Q: What does r2SCAN+U+rVV10 give for CuAlO(AsO4) in P21/m?
A: The net spin moment is 0.00 Bohr magnetons per atom.

Task: estimate the r2SCAN+rVV10 result for orthorhombic Al1 Sc1 Se3 in Pnma, #62.
Answer: net spin moment 0.00 Bohr magnetons per atom